DFT-PBEsol predicts that YInSc2N4 (No. 12) (remark: doubtful) has a direction-averaged optical dielectric constant of 9.756, a directionally averaged lattice thermal conductivity κ_L at 300 K of 8.989 W/mK, a directionally averaged lattice thermal conductivity at 300 K without isotope scattering of 8.993 W/mK and a polarization-averaged long-wavelength refractive index of 3.123.
DFT-r2SCAN gives La2CaTe3 (No. 164) (+5.4% shear strain between [0001] and [1-100]) a mean density of states in a window of roughly ±0.2 eV centred on E_F of 0.444 states/eV per atom, a strain energy of 13.07 meV atom⁻¹ and a stress in shear of 2.332 GPa.